Simulation summary

At the r2SCAN meta-GGA level, MgTaIr2 (space group I4/mmm) shows a magnetization M of 0.00 Bohr magnetons per atom.
At the HSE06+D3 level, Ga4SiSb2Te (space group I-42m) shows a magnetization M of 0.00 Bohr magnetons per atom.
According to r2SCAN meta-GGA, Ba4GaO (space group P21/m) has a magnetization M of 0.00 Bohr magnetons per atom.
According to r2SCAN meta-GGA, Ho4RhIn (space group F-43m) (remark: 4f moments left out) has a magnetization M of 0.00 Bohr magnetons per atom.